DFT results

IrF6 adsorbed on Si-terminated IrSi(011) (axes b < a < c) precovered with 7.6 CH3 per nm², 1.57 nm² cell by rev-vdW-DF2 (remark: this method missed its lab check on clean surfaces; the layer rearranges into a higher form than its reference, and a lower one may exist) -> adsorption energy E_ads (negative = bound) -2.94 eV
CoCp(CO)2 adsorbed on amorphous HfO2 with 6.7 F per nm², coverage 0.84 per nm², intact by HSE06-D3//r²SCAN+rVV10 (remark: not checked against measurements; one small patch, and a learned potential made the glass; the surface is metastable, as it has a lower form) -> adsorption energy (negative if bound) -1.29 eV